First-principles data

Crystal  Space group  Method  Result
ScZr2Rh  I4/mmm, no. 139  DFT-r2SCAN  imaginary part of the dielectric constant due to interband transitions at 3 eV 12; imaginary part of the dielectric constant due to interband transitions at 5 eV 10
BaNi8As4  I4/m, no. 87  DFT-r2SCAN  imaginary part of the dielectric constant due to interband transitions at 0.5 eV 77; imaginary part of the dielectric constant due to interband transitions at 0.75 eV 46; imaginary part of the dielectric constant due to interband transitions at 1 eV 43; imaginary part of the dielectric constant due to interband transitions at 1.25 eV 30; imaginary part of the dielectric constant due to interband transitions at 1.5 eV 20; imaginary part of the dielectric constant due to interband transitions at 2 eV 14
AcRh2Sn  R-3m, no. 166  DFT-r2SCAN  imaginary part of the dielectric constant due to interband transitions at 0.5 eV 71; imaginary part of the dielectric constant due to interband transitions at 0.75 eV 32; imaginary part of the dielectric constant due to interband transitions at 1 eV 31; imaginary part of the dielectric constant due to interband transitions at 1.25 eV 22; imaginary part of the dielectric constant due to interband transitions at 1.5 eV 17; imaginary part of the dielectric constant due to interband transitions at 2 eV 19
Pd8SiP2  C2/m, no. 12  DFT-r2SCAN  imaginary part of the dielectric constant due to interband transitions at 0.5 eV 44; imaginary part of the dielectric constant due to interband transitions at 0.75 eV 26; imaginary part of the dielectric constant due to interband transitions at 1 eV 24; imaginary part of the dielectric constant due to interband transitions at 1.25 eV 29; imaginary part of the dielectric constant due to interband transitions at 1.5 eV 25; imaginary part of the dielectric constant due to interband transitions at 2 eV 19